First-principles data

| crystal | symmetry | system | functional | result |
|---|---|---|---|---|
| CuIr | - | slab model of the (100) surface, ~11 Å thick ({111} of the parent cubic lattice), outermost Cu replaced by Al | r²SCAN | electronic density of states near the Fermi level (within about 0.2 eV) 0.850 states/eV per atom |
| Ag₃Mg₂PdZn₂ | Fmmm, no. 69 | - | SG4 | formation energy -0.26 eV per atom |